Calculated properties

harmonic transition-state theory on RPBE//rev-vdW-DF2 run on the reaction SiCl3N(CH3)2* → SiCl2N(CH3)2* + Cl* on Si-terminated NiSi2(111) finished: log10 of the backward rate constant in s⁻¹ (300 °C, per site at unit coverages) = -6.2, log10 of the reaction probability per collision from the gas (300 °C) = -20.8
r²SCAN + harmonic transition-state theory run on Ag in Fm3̄m, no. 225, interstitial fluorine (Fᵢ) diffusion (remark: not checked against measurements; most of the impurity would be trapped at vacancies, so a measured diffusivity would be lower) finished: log10 of the diffusivity in m²/s (100 °C) = -10.7, log10 of the diffusivity in m²/s (400 °C) = -8.8, log10 of the diffusivity in m²/s (800 °C) = -7.9, activation energy of diffusion (Arrhenius slope at 400 °C) = 0.31 eV, log10 of the diffusion prefactor D0 in m²/s (400 °C) = -6.4
scalar-relativistic PBE0 run on an isolated pair of neutral Cr and I atoms, lowest electronic state found, head-on collision, by centre-of-mass energy (remark: not checked against measurements) finished: distance of closest approach (at 1 eV) = 1.933 Å, distance of closest approach (at 3 eV) = 1.845 Å, distance of closest approach (at 10 eV) = 1.662 Å, distance of closest approach (at 30 eV) = 1.424 Å, distance of closest approach (at 100 eV) = 1.132 Å, distance of closest approach (at 300 eV) = 0.870 Å
r²SCAN+rVV10 run on amorphous Al₂O₃ film surface with an areal OH density of 7.2/nm², (tert-butyl)phosphine adsorbed, 1.11 nm² of surface per supercell (remark: one patch of a glass that a learned potential made; the slab has a lower form) finished: shortest distance from the molecule's P to the surface's Al = 2.58 Å, net Bader charge of the adsorbed molecule = 0.05 e
DD-RSH-CAM run on alpha-Ga₂O₃ in R3̄c, no. 167, molybdenum incorporated on the gallium sublattice (Mo_Ga) (remark: this charge state isn't settled) finished: distance from the Mo atom to its nearest neighbour, O (charge 0) = 2.07 Å, displacement of the Mo atom from the lattice site (charge 0) = 0.06 Å
r²SCAN ΔSCF run on diamond-cubic Ge in Fd-3m, S on Ge's site next to interstitial H, at the measured lattice, charge +1, atom: Ge with 1 H at 1.53 Å and 3 Ge at 2.42 Å, 1.5 Å from the defect (remark: such values missed their lab check; one k-point can split like atoms by about 0.3 eV) finished: core-level Ge 2p binding-energy shift (relative to the perfect crystal) = -0.02 eV, initial-state part of the Ge 2p shift (relative to the perfect crystal) = -0.13 eV, final-state (screening) part of the Ge 2p shift (relative to the perfect crystal) = 0.11 eV
HSE06 run on nitrogen-on-oxygen substitutional defect in amorphous indium-gallium-zinc oxide (In:Ga:Zn molar ratio of 2:2:1), oxygen site, original nearest neighbors: Ga 1.79 Å, In 2.10 Å, In 2.12 Å (remark: a learned potential made the glass; not checked against measurements, and a related check on crystals missed; one site in one model) finished: transition level above valence band (+1/-1) = 1.62 eV
RPBE on r²SCAN+rVV10 geometries run on one Ir atom on a free-standing pristine PtS₂ monolayer with the octahedral 1T structure (remark: not checked against measurements; a trap on the path costs more to leave) finished: barrier to pass through the sheet from where it lands = 2.09 eV
RPBE//rev-vdW-DF2 run on surface reaction Ta(C₂H₄)I₄_ads → TaI₄_ads + C₂H₄_ads on Al₃Ta(110), Al termination (remark: this method puts whole depositions too far uphill) finished: reaction energy (each species adsorbed separately) = -0.98 eV
PBE0-D3(BJ)/SMD//B3LYP-D4 run on aqueous cleavage of the Si-Si bond of SiH(OH)-SiH2 in the ring SiH(OH)(SiH2)3 (a cluster model of amorphous silicon) by OH⁻, 3 extra explicit H2O, [etchant] = 1 M, associative pathway (remark: this method missed its lab check; the change with temperature is unreliable) finished: log10 of the Eyring rate per bond in s⁻¹ (80 °C, 1 mol/L of etchant) = 4.3
r²SCAN ΔSCF run on amorphous SiO₂ capacitor with Mo(110) electrodes and 1.8 excess O atoms per nm², Si atom (bonded to 2 O at 1.66 to 1.70 Å and 3 Mo at 2.63 to 2.80 Å; 3.3 Å from the defect's centre; 2.4 Å into the amorphous SiO2 from the electrode's outer plane) at Cl on O's site (2.0 Å into the amorphous SiO2 from the electrode's outer plane) in a stack (remark: atoms' shifts narrowly missed their lab check; one small model of the interface; the stack has a lower, rebuilt form; includes a wider rearrangement of the stack; atoms move off their sites; the frozen core made Si's shifts 12% too large in test molecules) finished: core-level Si 2p binding-energy shift (relative to the same atom without the defect) = -2.30 eV
LAK on r²SCAN geometries run on amorphous In-Ga-Zn oxide (In:Ga:Zn = 1:1:4), O atom (bonded to 1 In, 1 Ga and 2 Zn; 2.78 Å from the defect) at an O vacancy (charge 0; the missing O was bonded to 1 In, 1 Ga and 1 Zn; nearest metals In at 1.1 Å, Zn at 1.8 Å, Ga at 2.9 Å, Zn at 3.1 Å and Zn at 3.3 Å) (remark: such values missed their lab check; a learned potential made the glass) finished: quadrupole coupling C_Q of ¹⁷O = -2.07 MHz
PBE0-D3(BJ)//ωB97X-D3(BJ) run on gas-phase ion-pair formation e⁻ + ZnCl(hmds) → Zn(hmds)⁺ + Cl⁻ + e⁻, hmds: bis(trimethylsilyl)amido (remark: not checked against measurements) finished: thermochemical threshold energy at 0 K = 8.29 eV
detailed balance with unit sticking on rev-vdW-DF2 run on CH₃NCH₂ adsorbed on TiN(100) exposing both N and Ti atoms (remark: this method missed its lab check on binding energies) finished: log10 of the desorption rate constant in s⁻¹ (200 °C) = 6.4, log10 of the desorption rate constant in s⁻¹ (300 °C) = 8.1, log10 of the desorption rate constant in s⁻¹ (400 °C) = 9.3
r²SCAN-D4//ωB97X-D3(BJ) run on gas-phase dissociation InMe(NH3) → In(NH3) + CH3 (remark: not checked against measurements) finished: bond dissociation energy at 0 K = 2.06 eV
PBEsol ΔSCF on r²SCAN+rVV10 geometries run on hydroxylated m-ZrO₂(1̄11) slab with 4.5 bridge-bonded OH per nm² of surface, surface O atom (bonded to H and Zr, and to Si of the adsorbate; 0.5 Å above the adsorbate-free surface's top heavy atom) beside reacted SiH2Cl2 (split into SiH2 (on O) and 2 × Cl (on Zr)), areal coverage of 0.75 per square nanometer (remark: its lab check passed, but had no case like this; other products may be lower) finished: core-level O 1s binding energy (from the vacuum level of the adsorbate-free surface, calibrated to one measured line) = 537.54 eV, core-level O 1s binding-energy shift (relative to the substrate's own line) = 2.71 eV